Simulation summary

1. ordered BaTe0.75S0.25 [Pm-3m, cubic]: r²SCAN+D3(BJ) alloy formation enthalpy from the Fm-3m parent compounds BaS and BaTe 64.23 meV/atom